First-principles data

According to r2SCAN+U, by a search for non-collinear orders, monoclinic Fe₂MoO₄ in No. 12 has a total magnetic moment allowing for noncollinear order of 0.60 μB per formula unit.